{"compound": "B1 MgO", "system": "nitrogen–hydrogen complex (N_O–H_i), charge +1, Cs but nearly C3v symmetry, local vibrational mode: the 2nd highest of 3, a bend or wag of H across its bond to N", "method": "DFT (r2SCAN)", "H→D isotope shift of the defect's harmonic vibrational frequency [1/cm]": -317.0, "ratio of harmonic wavenumbers before and after replacing the H atom in the defect with deuterium": 1.369, "isotope shift of the harmonic wavenumber (²⁶Mg in place of ²⁴Mg at a Mg 1.88 Å from the defect's H) [cm-1]": -1.5}
{"compound": "Ru at the Σ19 (331)[1-10] symmetric tilt grain boundary in fcc Cu", "system": "one solute atom per 1.11 nm²", "method": "DFT (PBEsol)", "remark": "the same calculation in r2SCAN missed its lab check", "segregation energy at the most stable site, relative to a substitutional site in bulk Cu (negative = favorable segregation) [eV]": -0.12}
{"compound": "amorphous In-Ga-O with In:Ga = 2:1", "system": "O atom (bonded to 2 In and 1 Ga; to 3 In and 1 Ga without the defect; 2.70 Å from the defect) at an O vacancy (charge +2; the missing O was bonded to 1 In and 2 Ga; nearest metals Ga at 2.1 Å, Ga at 2.2 Å, In at 2.3 Å, Ga at 3.2 Å and In at 3.5 Å)", "method": "DFT (r2SCAN)", "remark": "such values missed their lab check; a learned potential made the glass", "¹⁷O C_Q [MHz]": 4.84, "η (EFG)": 0.49}
{"compound": "h-BN-like ZnO with 4.17% Zr and 4.17% compensating vacancies on the cation sublattice, constrained to be planar", "system": "zero stress, one Zn44Zr2O48 special quasirandom structure (SQS)", "method": "DFT (r2SCAN)", "remark": "not checked against measurements", "ΔE relative to wurtzite [meV per formula unit]": 82.7}